Q: What does r2SCAN+rVV10 + harmonic transition-state theory on rescaled rev-vdW-DF2 geometries and vibrations give for out-diffusion of fluorine at the (10-10) face of ruthenium (F areal density 1.4 nm⁻², from the energetically preferred site 2.15–4.3 Å below the surface to that in the top 2.15 Å) (remark: not checked against measurements)?
A: The log10 of the rate coefficient in 1/s at 200 °C is 2.9, the log10 of the rate coefficient in 1/s at 300 °C is 4.6 and the log10 of the rate coefficient in 1/s at 400 °C is 5.8.